Computed values

The reaction Mo(NtBu)2(NMe2)2 → C12H29MoN4* + H* (by C-H scission; Mo(NtBu)2(NMe2)2 = bis(tert-butylimido)bis(dimethylamido)molybdenum) on disordered RuO2 layer on Ru(0001), with 3.8 OH per nm² (a model of ruthenium's native oxide) (1.57 nm² cell) was studied in r2SCAN+rVV10 (remark: one patch of a glass that a learned potential made), where its C–H separation at the saddle point for the bond that breaks equals 1.64 Å and its minimum possible magnitude of the transition state's imaginary frequency equals 435 cm-1.
The reaction LaCp3 → C15H14La* + H* (by C-H scission, on the surface's metal atoms; LaCp3 = tris(cyclopentadienyl)lanthanum) on bare (100) face of TiN (surface cell area 1.16 nm²) was studied in r2SCAN+rVV10, where its C–H separation at the saddle point for the bond that breaks equals 1.46 Å, its minimum possible magnitude of the transition state's imaginary frequency equals 1171 cm-1 and its ZPE(TS) − ZPE(separated reactants) equals -0.22 eV.
The reaction Ta(NtBu)(NMe2)3 → C10H26N4Ta* + H* (by C-H scission; Ta(NtBu)(NMe2)3 = (tert-butylimido)tris(dimethylamido)tantalum) on bare Cu(111) (1.48 nm² cell) was studied in r2SCAN+rVV10, where its C–H separation at the saddle point for the bond that breaks equals 1.56 Å, its minimum possible magnitude of the transition state's imaginary frequency equals 728 cm-1 and its ZPE(TS) − ZPE(separated reactants) equals -0.13 eV.
The reaction Ru(dmbd)(CO)3 → C9H9O3Ru* + H* (by C-H scission; Ru(dmbd)(CO)3 = tricarbonyl(2,3-dimethylbutadiene)ruthenium) on bare (110) face of NiAl (surface cell area 0.92 nm²) was studied in r2SCAN+rVV10 (remark: other bonds change too), where its C–H separation at the saddle point for the bond that breaks equals 1.66 Å and its minimum possible magnitude of the transition state's imaginary frequency equals 1133 cm-1.